r2SCAN meta-GGA gives CuAlO(AsO4) in P21/c a net spin moment of 0.0 μB per atom.
r2SCAN meta-GGA predicts that YCu2O4 in #15 has a net spin moment of 0.0 μB per atom.
r2SCAN+U gives FePO4 in #63 a net spin moment of 0.0 μB per atom.
r2SCAN meta-GGA gives Nb4O5 in P42/nmc a net spin moment of 0.0 μB per atom.
r2SCAN+U gives Ni2TiO4 in Fd-3m a net spin moment of 0.6 μB per atom.
r2SCAN+U predicts that CsFeF4 in P4/nmm has a net spin moment of 0.0 μB per atom.
r2SCAN meta-GGA predicts that Ce7Ir3 in #186 has a net spin moment of 0.2 μB per atom.
r2SCAN meta-GGA gives SrCu(SeO3)2 in #15 a net spin moment of 0.0 μB per atom.
r2SCAN+U predicts that Li2CrF6 in #14 has a net spin moment of 0.2 μB per atom.
r2SCAN+U gives LiFe(PO4)(OH) in P-1 a net spin moment of 0.0 μB per atom.
r2SCAN+U gives NiRhTeO6 in #102 a net spin moment of 0.3 μB per atom.
r2SCAN+U gives MnAs2O4 in #135 a net spin moment of 0.0 μB per atom.
r2SCAN+U+rVV10 predicts that In2Cr3F8 in P-1 has a net spin moment of 0.0 μB per atom.
r2SCAN meta-GGA predicts that Ba3Sc2O7 in I4/mmm has a net spin moment of 0.2 μB per atom.
r2SCAN+U gives MnTi2F9 in #12 a net spin moment of 0.5 μB per atom.
r2SCAN+U+rVV10 predicts that FrFeCl3 in #15 has a net spin moment of 0.0 μB per atom.